When C bound to a monovacancy in Hf in #194 (C coordinated by 6 Hf, vacancy formation energy included, C referenced to diamond) is calculated with r2SCAN+rVV10 on rescaled r2SCAN geometries (remark: not checked against measurements; a site further from the vacancy may bind it more), the solution energy (without zero-point energy) is 0.58 eV.
When chromium replacing aluminum in Ru₂Al₃ in #139 (lowest of the nonequivalent sites, elemental-reference or zero-vacancy-energy bounds for the rich limits, equilibrium with other compounds disregarded) is calculated with RPBE on r2SCAN geometries (remark: not checked against measurements), the solution energy (Ru-rich, Cr from bulk Cr) is 0.38 eV and the solution energy (Al-rich, Cr from bulk Cr) is 1.50 eV.